Simulation summary

Compound & Symmetry & System & Functional & Remark & Mean electron mass [m_e] \\
\hline
silver gold cadmium oxide Ag$_{3}$AuCd$_{2}$O$_{8}$ & P-1 & - & PBEsol & - & 3.46 \\
CO2 & R-3m & - & HSE06+D3 & - & 0.76 \\
CS$_{2}$ (carbon disulfide) & Cmce & at 2 GPa & LDA & - & 0.46 \\
Cs3AgH4 & Imm2 & - & N12-SX & doubtful & 0.83 \\
bismuth molybdenum nitride BiMoN$_{3}$ & Ama2 & - & r2SCAN & - & 0.42 \\
Ge2SnTiO6 & Fm-3m & - & PBEsol & - & 0.29 \\
C2ZnN2 & I-42d & on the lattice of C2HgN2 & rVV10 & - & 3.18 \\
AuBiTe & C2/c & - & HISS & - & 0.31 \\
Se$_{2}$S & P1 & under biaxial strain of -1.2% in the (001) plane & N12-SX & - & 0.49 \\
Sc$_{2}$O$_{3}$ (scandium oxide) & Pbca & under biaxial strain of +3.6% in the (100) plane & r2SCAN & doubtful: the result may have an error that comes from the set-up or the analysis & 2.71 \\
SnPbGe4Si10 & Amm2 & - & PBEsol & doubtful: the gap is so narrow that the bands may be inverted & 0.22 \\
Tl$_{2}$TaSCl$_{5}$ & I4mm & - & HSE06 & - & 1.50 \\